First-principles data

Formula & System & Functional & Remark & Intensity-weighted average harmonic wavenumber [cm-1] \\
\hline
hydroxylated α-cristobalite SiO₂(101) (single silanols, 4.9 OH/nm²) & band of the antisymmetric C-H stretch of CH3 bonded to O (2 modes per cell) at the reacting site after the step O-H* + SiMe3(OMe) → O-SiMe2(OMe)* + CH4, lateral cell size 1.6 nm² & PBEsol & such values missed their lab check in r2SCAN+rVV10; the product may have lower forms & 3020 \\